compound, symmetry, case, theory, result, experiment
MoRuCu, "I4mm, no. 107", -, DFT (PBEsol), frequency of the lowest Γ-point optical mode (negative values denote imaginary frequencies) 171.4 cm^-1, -
NiAs-type MgTe, "P6_3/mmc, no. 194", (11-20)-plane biaxial strain: -1.5%, hybrid DFT (HSE06), computed bandgap energy 1.40 eV, unstrained MgTe (phase not stated): band gap 3.49 eV
Mg4La2AlInO2, I4/mmm, -, HISS, frequency of the lowest Γ-point optical mode (negative values denote imaginary frequencies) -62.89 cm^-1, -
ferroelectric LiTaO3, R3c, -1.5% uniaxial strain along [0001], DFT (r2SCAN), computed smallest direct gap 4.425 eV, unstrained LiTaO3 (R3c): smallest direct gap 4.9 eV (298 K)